Simulation summary

| Crystal | System | Functional | Remark | Result |
|---|---|---|---|---|
| H interstitial near the o-HfO2(100)/a-SiO2 interface | z = 1.5 Å into a-SiO2 (z = 0 at interface 2), nearest bonded atoms 1 O at q = +1, 1 Hf and 1 Si at q = -1 | HSE | one site in one model; its depth differs with its charge; this method missed its lab check | transition level above valence band of orthorhombic HfO2 (+1/-1) 4.47 eV; transition level below conduction band of orthorhombic HfO2 (+1/-1) 1.56 eV; transition level above valence band of amorphous SiO2 (+1/-1) 4.92 eV; transition level below conduction band of amorphous SiO2 (+1/-1) 2.56 eV |
| interstitial H near the interface of orthorhombic HfO2(100) on amorphous Al2O3 | 3.5 Å into the amorphous Al2O3 from interface 1, bonded to 1 O at charge +1, bonded to 2 Al at charge -1 | HSE | one site in one model; a metastable level; this method missed its lab check | transition level above valence band of orthorhombic HfO2 (0/-1) 2.47 eV; transition level below conduction band of orthorhombic HfO2 (0/-1) 3.56 eV; transition level above valence band of amorphous Al2O3 (0/-1) 2.04 eV; transition level below conduction band of amorphous Al2O3 (0/-1) 3.40 eV |